Q: What does WC give for trigonal Nb₂C in P3̄m1?
A: The calculated bandgap energy is 0.00 eV.
Experiment gives NbC0.5 (alloy, orthorhombic) a band gap of 0 eV (a metal, no gap).

Q: What does CHGNet 0.3.0 (machine-learned potential) give for Mg3Cd in Pm-3m (+2.4% uniaxial strain along [001]) (remark: without LO-TO splitting)?
A: The highest Γ-point phonon frequency is 191 cm-1.